compound  space group  case  theory  remark  result
niobium monoarsenide  I41md, no. 109  suspended (100)-oriented film, 1.21 nm in thickness,, d = 7 ML, current parallel to [010], T = 300 K  PBEsol on rescaled r2SCAN geometries  not checked against measurements; functionals differ widely on its moments  ballistic conductance per width (Fermi level shifted by -0.2 eV) 5.14 G₀/nm; ballistic conductance per width (Fermi level shifted by -0.1 eV) 5.79 G₀/nm; ballistic conductance per width (Fermi level shifted by +0.1 eV) 3.06 G₀/nm; ballistic conductance per width (Fermi level shifted by +0.2 eV) 2.95 G₀/nm
bare TiN(100) surface  -  reaction [C2H5S]* + MoO2Cl2 → Cl* + [C2H5S]MoO2Cl at a full inhibitor layer of ethanethiol (bound by EtSH → C2H5S* + ½ H2; 5.0 per nm²), A = 1.78 nm², P = 10 Pa  transition-state theory on r2SCAN+rVV10  not checked against measurements; an upper limit; with estimated vibrations  log10 of the reaction probability per collision (400 °C) 0.0
freestanding (110)-oriented monoclinic HfO2 (P21/c) thin film with a thickness of 7 cation layers  -  adsorbate-free  r2SCAN+rVV10  not checked against measurements; the k-mesh can miss a band edge  ionisation energy (face with the higher vacuum level) 5.73 eV; ionisation energy (face with the lower vacuum level) 5.67 eV; electron affinity (face with the higher vacuum level) 1.82 eV; electron affinity (face with the lower vacuum level) 1.76 eV; theoretical band gap (counting any surface states) 3.90 eV
adsorbate-free Pt(111)  -  one impact of a neutral 6.8 eV Xe atom, incidence angle 45° from the surface normal, impact parameters 1.34 and 1.03 Å to two top-layer Pt atoms, slab at 0 K, at peak force on the projectile  RPBE on r2SCAN geometries  not checked against measurements; one trajectory, not a mean  potential energy (relative to the slab at rest and the projectile far away) 3.81 eV
atomic Al adsorbed on Al-terminated RuAl(100)  -  -  r2SCAN+rVV10//rev-vdW-DF2  the same calculation in rev-vdW-DF2 missed its lab check  formation energy (against Al(s)) 1.05 eV
amorphous 1:2:1 indium-gallium-zinc oxide  -  In atom (neighbours O at 2.13, 2.18, 2.20, 2.22 and 2.46 Å; nearest metal Zn at 3.15 Å; 1.93 Å from the defect) with the most spin in its sphere at an O vacancy (charge +1; the missing O was bonded to 1 In, 1 Ga and 1 Zn; nearest metals In at 1.9 Å, Zn at 2.0 Å, Ga at 2.7 Å, Zn at 3.4 Å and Ga at 3.5 Å)  LAK on r2SCAN geometries  a learned potential made the glass; it may ionize in a larger cell; this form is never the stable one in HSE06  net s spin on the atom (in its PAW sphere) 0.127 electrons; net p spin on the atom (in its PAW sphere) 0.070 electrons; net d spin on the atom (in its PAW sphere) 0.002 electrons
an isolated pair of neutral Al and Kr atoms  -  lowest electronic state found, head-on collision, by centre-of-mass energy  scalar-relativistic Hartree-Fock  not checked against measurements  distance of closest approach (at 1000 eV) 0.4974 Å; distance of closest approach (at 3000 eV) 0.3241 Å
Si adatom on Ru/Si-terminated Pnma Ru2Si(010)  -  bulk-truncated surface  GGA-PBEsol  the same calculation in r2SCAN missed its lab check on pure metals' adatoms; this ideal face wouldn't be stable in equilibrium  migration barrier (along [100]) 0.58 eV; migration barrier (across [100]) 1.60 eV
a single Ru adatom at an A step (with a square microfacet), with Ag in every third site of its edge, of Ru(0001)  -  -  transition-state theory on r2SCAN+rVV10 with PBEsol's prefactor  this method missed its lab check on barriers; the adatom is metastable, as it's lower once it enters or rearranges the surface; the program warned about an electronic state; the slab's magnetism may be an artefact; the added element's arrangement is assumed  rate per path of hopping on the terrace (25 °C) 1.0 s⁻¹; rate per path of hopping on the terrace (100 °C) 330 s⁻¹; rate per path of hopping on the terrace (250 °C) 240000 s⁻¹; rate per path of hopping on the terrace (400 °C) 9.4e+06 s⁻¹
Mo3Al  Pm-3n  H trapped at a vacancy of Mo  RPBE on rescaled r2SCAN geometries  not checked against measurements  log10 of the vacancies per host atom needed to trap half of the H (100 °C) -11.6; log10 of the vacancies per host atom needed to trap half of the H (400 °C) -6.5; log10 of the vacancies per host atom needed to trap half of the H (800 °C) -4.1
nitrided SiO2 on the 4H-SiC{0001} faces  -  O atom (bonded to 1 H at 0.97 Å and 1 Si at 1.60 Å with an angle of 125°; bonded to the added H; 1.2 Å into the amorphous SiO2 from the interface at the C face (000-1) of 4H-SiC) at interstitial H (charge 0; spin moment 1 μB; 1.0 Å into the amorphous SiO2 from the interface at the C face (000-1) of 4H-SiC) in a stack  PBEsol ΔSCF on HSE06 geometries  atoms' shifts narrowly missed their lab check; one small model of the interface; the H stays a proton, with its electrons on the stack's own atoms  initial-state part of the O 1s shift (relative to the same atom without the defect) -0.71 eV; final-state (screening) part of the O 1s shift (relative to the same atom without the defect) 0.57 eV
interstitial hydrogen in amorphous indium gallium zinc oxide (In:Ga:Zn = 3:2:1)  -  H attached to both Ga (1.70 Å) and In (1.83 Å), 2.31 Å from the closest O, charge state q = -1  r²SCAN  a learned potential made the glass; this method's wavenumbers just missed their lab check  highest harmonic wavenumber of H 1763 cm-1; Bader charge of H -0.45 e
wurtzite GaN with Mg on 25% of the cation sites and Nb on 12.5% of the cation sites  -  stress-free, one quasi-random Ga30Mg12Nb6N48 cell  r2SCAN+rVV10  not checked against measurements  longitudinal sound speed along c at open circuit 7.26 km/s
AlN (wurtzite), Mg content 25% and Ta content 12.5% of cation sites  -  (0001) film, -2% epitaxial strain, one Al30Mg12Ta6N48 SQS supercell  r2SCAN+rVV10  not checked against measurements  longitudinal sound speed along c at open circuit 8.34 km/s
gaseous Rh(EtCp)(CO)2  -  name: dicarbonyl(ethylcyclopentadienyl)rhodium  ωB97X-D3(BJ)  -  Hirshfeld charge on the Rh atom 0.21 e; Hirshfeld charge on the ethylcyclopentadienyl ligand -0.07 e; Hirshfeld charge on each carbonyl ligand -0.07 e
amorphous In-Ga-Zn oxide (In:Ga:Zn = 2:1:3)  -  In atom (bonded to 6 O at 2.12 to 2.51 Å), defect-free, quenched sample 2  LAK on r2SCAN geometries  such values missed their lab check, which had only other elements; a learned potential made the glass  quadrupole coupling C_Q of ¹¹⁵In 210 MHz
the gas-phase dissociative electron attachment e⁻ + TiF2(NMe2) → TiF2 + NMe2⁻  -  -  CCSD(T)//ωB97X-D3(BJ)  not checked against measurements  thermochemical threshold energy at 0 K 3.40 eV
beryllium monoxide  P63mc, no. 186  inversion boundary (IDB* model) with (11-20) boundary plane  r²SCAN  not checked against measurements  fault energy 246 mJ/m²
the gas-phase dissociation AlH2(NEtMe2)⁺ → AlH2 + NEtMe2⁺  -  -  ωB97M-V//ωB97X-D3(BJ)  not checked against measurements  dissociation energy at 0 K 3.83 eV
ZnO (P63mc) with Nb on 2.78% of the Zn sites (1.2×10²¹ cm⁻³)  -  periodic array of neutral dopants, at the undoped r2SCAN lattice, site symmetry m, no spin-orbit coupling  r²SCAN  not checked against measurements; another form is close in energy, and other methods may prefer it; dopant states pin the Fermi level, so the carrier count is an estimate  magnetic moment per dopant 1.74 μB; magnetic moment on Nb 1.30 μB; magnetic moment on Nb's neighbors 0.08 μB
fourth intermediate in the aqueous cleavage of the Zr-O bond of Zr(OH)3-OZr(OH)3 (a cluster model of ZrO2) by H3PO4  -  3 further explicit waters, etchant at 1 mol/L, a path on which the metal first binds the new group; at this point: with the bond whole and a new group other than water on the metal  ωB97M-V/SMD//B3LYP-D4  -  Zr-O Wiberg bond order (bond to the leaving group) 0.46; intrinsic atomic orbital charge on the central Zr 1.74 e; intrinsic atomic orbital charge on the leaving O -0.82 e
α-Al2O3  R-3c  Hf on Al's site next to interstitial H, charge -1, C1 but nearly C3 symmetry, local vibrational mode: the highest of 3, mainly a stretch of Hf-H  HSE06 at r2SCAN's lattice  -  harmonic wavenumber 2357 cm-1
adsorbed copper cluster of 2 atoms on clean TaC(100)  -  most stable structure located, not reacted with the substrate  r2SCAN+rVV10  this method missed its lab check  binding energy per atom against isolated adatoms (positive if bound) 0.57 eV; energy to detach one atom as an isolated adatom 1.14 eV; energy per atom relative to the bulk metal 1.02 eV; binding energy per atom against free atoms (positive if bound) 3.12 eV
an isolated pair of neutral He and B atoms  -  lowest electronic state found  scalar-relativistic r2SCAN  -  energy of the next electron configuration found above the lowest (0.8 Å apart) 0.43 eV; energy of the next electron configuration found above the lowest (0.9 Å apart) 0.17 eV; energy of the next electron configuration found above the lowest (1 Å apart) 0.14 eV; energy of the next electron configuration found above the lowest (1.1 Å apart) 0.48 eV; energy of the next electron configuration found above the lowest (1.2 Å apart) 0.84 eV; energy of the next electron configuration found above the lowest (2 Å apart) 0.65 eV